WMo3Se2S6 (space group P-6m2)
functional: r²SCAN+rVV10
volume per atom: 18.7 A^3/atom

Nb4C2SbAs (space group P-6m2)
functional: r²SCAN
volume per atom: 15.2 A^3/atom